c-indium sesquioxide, beryllium substitutional on indium, charge -1, C1 symmetry | HSE06 at r2SCAN's lattice | average Be–O bond length over 3 bonds to the defect Be: 1.624 Å